First-principles data

Ba$_{2}$CdZrO$_{5}$ [Ima2] | DFT-r2SCAN | B$_{0}$: 104 GPa